crystal  functional  remark  log10(k_des/s⁻¹) at 200 °C  log10(k_des/s⁻¹) at 300 °C  log10(k_des/s⁻¹) at 400 °C
SiI(CH3)3_ads on molybdenum (110)  detailed balance with unit sticking on rev-vdW-DF2  this method missed its lab check on binding energies  4.7  6.6  7.9